Simulation summary

| crystal | symmetry | theory | color coordinate L* | CIE 1976 a* coordinate | b* coordinate in CIELAB colour space | C*_ab |
|---|---|---|---|---|---|---|
| Ru3GaAl2 | Cmmm | r²SCAN | 61 | 25 | -10 | 27 |
| cubic Zr6PdGa | Pm-3, No. 200 | r²SCAN | 86 | 2 | 8 | 8 |
| hexagonal SrPdCu | P-6m2, No. 187 | r²SCAN | 74 | -1 | 2 | 2 |
| monoclinic BaZnGa | C2/m, No. 12 | r²SCAN | 74 | -1 | 1 | 1 |
| HfFeIr4Zn2 | P4/mmm | r²SCAN | 78 | 0.00 | 0.00 | 0.00 |
| monoclinic Pd3AgBi | P21/m, No. 11 | r²SCAN | 81 | 1 | 7 | 7 |
| orthorhombic Y3Mg2Pt3In | Amm2, No. 38 | r²SCAN | 77 | -4 | 3 | 5 |
| monoclinic La4Ni2In3 | P2/m, No. 10 | r²SCAN | 79 | -1 | 3 | 3 |
| TiPd9Sb2 | P4/mmm | r²SCAN | 83 | 0.00 | 3 | 3 |
| tetragonal Sc5Ni2Pd | I4/mcm, No. 140 | r²SCAN | 76 | 2 | 2 | 3 |
| tetragonal Nb2CoPd | P4/mmm, No. 123 | r²SCAN | 82 | 1 | 5 | 5 |
| monoclinic BaSn3Ge | Cm, No. 8 | r²SCAN | 82 | 1 | 1 | 2 |
| orthorhombic Sc2PdZn5 | Cmcm, No. 63 | r²SCAN | 81 | 1 | 7 | 7 |
| Sc3TiRu4 | R-3m | r²SCAN | 75 | -2 | -1 | 3 |
| CaGeSi | P2/m | r²SCAN | 73 | -1 | -5 | 6 |
| tetragonal TaAgAl2 | P4/mmm, No. 123 | r²SCAN | 73 | -1 | -2 | 2 |